Calculated properties

DFT-PBEsol run on (1 0 0)-oriented MgSiO3 surface [C2/m], 5.2 Å film finished: electron affinity (EA) = 3.42 eV